[HSE06-D3(BJ)//r2SCAN+rVV10] (101)-oriented alpha-cristobalite SiO2 with a silanol number of 4.9 OH/nm2 (all single silanols), reaction O-InMe2* + tBuOH → O-InMe(OtBu)* + CH4 (co-reactant's ligand exchange; following O-H* + InMe3 → O-InMe2* + CH4; the grafted In is bonded to one O and one OH of the surface), in-plane supercell area of 1.63 nm²: calculated E_gap (thin slab, incl. surface states, before reaction) = 5.89 eV, E_HOMO − E_vac of the slab before the reaction step = -7.14 eV, E_LUMO − E_vac of the slab before reaction = -1.25 eV, calculated thin-slab band gap including surface states at the transition state = 6.05 eV, calculated gap between the highest occupied and lowest unoccupied levels of the reacted thin slab (surface states included, any gaseous product removed) = 5.98 eV, E_HOMO − E_vac of the slab after the reaction step with any gaseous product removed = -7.16 eV